Calculated properties

## ordered Mo$_{0.75}$W$_{0.25}$Te$_{2}$ [Imm2, #44], -2% (010) biaxial strain
r2SCAN+rVV10 results
computed energy gap: 0.84 eV

## MgCdZn$_{4}$O$_{6}$ [P2/m, #10]
MACE-MPA-0 (machine-learned potential) results
G$_{VRH}$: 53.14 GPa
E$_{Hill}$: 143.3 GPa
Poisson's ratio (Voigt–Reuss–Hill average): 0.348
longitudinal sound speed in the polycrystalline material: 5.969 km/s
v$_{t}$ (polycrystal): 2.882 km/s
θ$_{D}$ from the mean sound velocity: 437.8 K

## Ga$_{2}$Al$_{3}$P$_{3}$As$_{2}$ [Imm2, #44]
DFT-PBE results
cell length a: 3.957 Å
cell length b: 19.78 Å
c-axis lattice parameter: 5.596 Å
density: 3.511 g/cm3
average nearest-neighbor distance: 2.403 Å

## ordered Al$_{0.5}$Ga$_{0.5}$ [P4/mmm, #123], at a pressure of 4 GPa
MACE-MPA-0 (machine-learned potential) results
remark: without LO-TO splitting
ω$_{max}$(Γ): 253 cm^-1

## Co$_{3}$Al$_{4}$ [C2/m, #12]
DFT-PBEsol results
atomic volume: 13.8 Å3/atom

## SnSi3 [C2], on the lattice of GeSi3
r2SCAN+rVV10 results
density of states within about 0.2 eV of the Fermi energy: 0.144 states/eV per atom

## ScTaO$_{4}$ [I$\bar{4}$m2, #119], uniaxial strain ε = +1.5% along [100]
GLLB-SC results
conduction-band effective mass: 0.66 mₑ

## zinc-blende SiC
DFT (LDA) results
remark: doubtful: it includes the strain energy of another functional's geometry
ΔE relative to R3m: -594.9 meV per atom